Simulation summary

With HSE06, we obtain for lead at the indium position in trigonal InSnSb (P3m1) (1 out of 9) (remark: doubtful) a N(E) within ~0.4 eV of EF of 0.436 states/eV per atom.
Calculations on a neutral vacant phosphorus site in tetragonal InGaAl2P4 (I-42m) (periodic cell with 40 atoms) with r2SCAN yield an avg. 1NN radial relaxation around the defect (+ outward, − inward) of -0.157 angstrom and a largest displacement magnitude among host-lattice atoms of 0.784 angstrom.
With PBEsol, we obtain for trigonal dicobalt nitride (P-31m) a N(E) within ~0.2 eV of EF of 0.991 states/eV per atom.
Calculations on the (110) surface of cubic Au2Al (Fm-3m) (t_film = 8.5 Å) with HSE03 yield a calculated electronic band gap of 0.00 eV. As measured, bulk Au2Al (phase not stated) has a band gap of 0 eV (metallic, no gap).
With r2SCAN, we obtain for N substituting for C in Ti2GaC MAX phase (P63/mmc) (1 in 8) a substitution energy of -2.03 eV.
Calculations on TaWS2Te2 (P-6m2) with HSE06+D3(BJ) yield a ΔHf of -0.70 eV/atom.
Calculations on the (11-20) surface of trigonal NaFeO6I (P312) (t_film = 5.0 Å) with vdW-DF2 (remark: doubtful) yield an ionisation energy of 6.61 eV.
Calculations on a neutral vacant silicon site (site 1 of 3) in tetragonal Si6C5Ge (P-4m2) (periodic cell with 48 atoms) with PBEsol yield a N(E) within ~0.4 eV of EF of 0.116 states/eV per atom.